Simulation summary

v2-sregTM predicts that Ti2Fe7 (Fmmm) (remark: doubtful) has a density of states within about 0.2 eV of the Fermi energy of 0.845 states/eV per atom, a spin polarization around the Fermi energy of -1.19 % and a maximum local spin moment of 2.120 Bohr magnetons.
r2SCAN predicts that Ti2CoN2 (I4/mmm) (lattice fixed to that of Hf2CoN2) (remark: doubtful) has a maximum local spin moment of 1.279 Bohr magnetons.
GLLB-SC predicts that KCdCO3F (P-6m2) (remark: doubtful) has a mh* (harmonic average over directions) of 5.737 m_e.
SevenNet-0 (machine-learned potential) predicts that Pt6Te5S (R32) has a mean atomic volume of 21.7 A^3/atom.
SCC-DFTB+LJ (tight binding) predicts that C4H10 (P21/c) (at 4 GPa) (remark: doubtful) has a me* of 0.97 m_e.
r2SCAN gives AuBe5-type UNi5 (biaxial ε∥ = +3%, (111) plane) a mean atomic volume of 12.9 A^3/atom.
rev-vdW-DF2 gives 1T-vanadium(IV) telluride (P-3m1) (uniaxial strain ε = +1% along [0001]) a strain averaged over the two transverse directions of -0.222 %.
r2SCAN predicts that CuHg2InS4 (Cm) has a reflectance at 589 nm of 25.92 %, an optical constant n at 589 nm of 2.971, an optical extinction coefficient at a wavelength of 589 nm of 0.524, an optical constant n at 193 nm of 2.029 and an optical extinction coefficient at a wavelength of 193 nm of 1.415.